Computed values

| compound | system | functional | remark | result |
|---|---|---|---|---|
| a free-standing (110) film of 8 cation layers cut from polar orthorhombic (Pca21) Hf0.5Zr0.5O2 | polar axis c, Hf and Zr in alternate planes, at +3% biaxial strain, bare | r2SCAN+rVV10 | not checked against measurements | mean bond length of O bound to 2 cations (at the surface) 2.00 Å; mean Bader charge of O bound to 2 cations (at the surface) -1.25 e; mean bond length of O bound to 3 cations (at the surface) 2.14 Å; mean Bader charge of O bound to 3 cations (at the surface) -1.32 e |
| freestanding (101)-oriented HfO2 thin film 8 cation layers thick, cut from the ferroelectric orthorhombic Pca2_1 phase | polar axis c, in-plane lattice relaxed, with areas as cut, bare, faces named by its polarization as cut | r2SCAN+rVV10 | not checked against measurements; the film left that phase as it relaxed, and what it became depends on the search | mean bond length of O bound to 2 cations (at the polarization's negative face) 2.00 Å; mean Bader charge of O bound to 2 cations (at the polarization's negative face) -1.26 e; mean bond length of O bound to 3 cations (at the polarization's negative face) 2.10 Å; mean Bader charge of O bound to 3 cations (at the polarization's negative face) -1.30 e |
| a free-standing (110) film of 3 cation layers cut from tetragonal (P42/nmc) ZrO2 | indexed on a 3.6 × 3.6 × 5.2 Å cell, bare | r2SCAN+rVV10 | not checked against measurements; the film left that phase as it relaxed, and what it became depends on the search | mean bond length of O bound to 2 cations (at the surface) 2.03 Å; mean Bader charge of O bound to 2 cations (at the surface) -1.27 e; mean bond length of O bound to 3 cations (at the surface) 2.11 Å; mean Bader charge of O bound to 3 cations (at the surface) -1.33 e |